Calculated properties

Task: estimate the transition-state theory on r2SCAN+rVV10 result for the etch step (*Si)2(*SiF)SiF + ClF(g) → (*Si)(*SiF)SiF2 + *SiCl (ClF breaking the Si-Si back bond) on Si(100)-2×1 with the dangling bond of every dimer atom saturated by one F (in-plane cell area of 1.18 nm²) (remark: this method missed its lab check on barriers; a lower path may exist).
Answer: common logarithm of the rate in s⁻¹ per empty site for crossing the barrier from the gas at 1 Torr and 25 °C 1.1, common logarithm of the rate in s⁻¹ per empty site for crossing the barrier from the gas at 1 Torr and 250 °C 1.9, common logarithm of the rate in s⁻¹ per empty site for crossing the barrier from the gas at 1 Torr and 600 °C 2.4, common logarithm of the rate coefficient in s⁻¹ for crossing the barrier from the adsorbed state at 25 °C 6.4, common logarithm of the rate coefficient in s⁻¹ for crossing the barrier from the adsorbed state at 250 °C 9.1 and common logarithm of the rate coefficient in s⁻¹ for crossing the barrier from the adsorbed state at 600 °C 10.6

Q: What does transition-state theory on r2SCAN+rVV10 give for the reaction O-Hf(C5H5)(NMe2)2* + H2O2 → O-Hf(C5H5)(NMe2)(OOH)* + HNMe2 (co-reactant's ligand exchange; following O-H* + HfCp(NMe2)3 → O-Hf(C5H5)(NMe2)2* + HNMe2; the grafted Hf is bonded to one O of the surface) on α-cristobalite SiO2(101) with 4.9 single silanols per nm² (1.63 nm² cell) (remark: this method missed its lab check on barriers; a barrierless path may exist)?
A: The lg(r/s⁻¹) per free surface site, gas → TS, 1 Torr, 300 °C is 4.8, the lg(r/s⁻¹) per free surface site, gas → TS, 1 Torr, 400 °C is 4.1, the log10 of the rate coefficient in s⁻¹ for crossing the barrier out of the adsorbed state at 100 °C is 9.2, the log10 of the rate coefficient in s⁻¹ for crossing the barrier out of the adsorbed state at 200 °C is 9.8, the log10 of the rate coefficient in s⁻¹ for crossing the barrier out of the adsorbed state at 300 °C is 10.2 and the log10 of the rate coefficient in s⁻¹ for crossing the barrier out of the adsorbed state at 400 °C is 10.4.

Task: estimate the transition-state theory on RPBE//r2SCAN+rVV10 result for the reaction SiHCl3(g) + H* → SiHCl2* + HCl(g) (exchange with a surface group; the two bonds swap partners) at a surface Ge atom next to Ge on H-covered Si(001)-2×1 (2.36 nm² cell) (remark: not checked against measurements).
Answer: lg(r/s⁻¹) per free surface site, gas → TS, 1 Torr, 400 °C -16.5, lg(r/s⁻¹) per free surface site, gas → TS, 1 Torr, 600 °C -12.1, lg(r/s⁻¹) per free surface site, gas → TS, 1 Torr, 800 °C -9.4 and lg(r/s⁻¹) per free surface site, gas → TS, 1 Torr, 1000 °C -7.4